DFT-PBEsol run on cobalt indium antimonide (Co2InSb) (C2/m, no. 12), (100)-oriented surface, film thickness 6.0 Å finished: mean distance to the nearest neighbour = 2.488 Å, distance between the film's outermost nuclei = 4.379 Å, shortest distance between two atoms = 2.447 Å